Calculated properties

GGA-PBEsol run on MnCu₃Te₂Se₂ (space group Cmm2, no. 35) (remark: without LO-TO splitting) finished: ω_max(Γ) = 282 cm-1
r²SCAN run on Pt₃Ni₅ (space group R3m, no. 160), NM calculation finished: average volume per atom = 12.6 Å^3/atom
r2SCAN+rVV10 run on Nb₆NiBi₂ (space group P-62m, no. 189) finished: DOS near E_F (about ±0.2 eV) = 0.856 states/eV per atom
HSE06 run on PbTaNO2 (space group P4mm), on the lattice of CaTaNO2 (remark: doubtful) finished: electron effective mass m* = 0.56 m_0
rigid-ion Morse (force field) run on BaSr₂Ti₃O₉ (space group P-3m1, no. 164), (0001) biaxial strain, ε = +2.4% finished: energy relative to the unstrained structure = 15.92 meV/atom, average in-plane stress (tensile positive) = 8.222 GPa
SevenNet-0 (machine-learned potential) run on HfCuSi (space group P63/mmc) finished: bulk modulus K = 136 GPa
r²SCAN run on X2 phase Y₂SiO₅, (010) biaxial strain, ε = +1.5% finished: longest Si–X distance (X = first-shell neighbor) = 1.648 Å, lattice strain Δd/d_0 of the (010) planes = -0.699 %
MACE-MPA-0 (machine-learned potential) run on Ba₃NiRu₂Ir₃As₆ (space group F222, no. 22), (100) biaxial strain, ε = +1.2% finished: average volume per atom = 22.2 Å^3/atom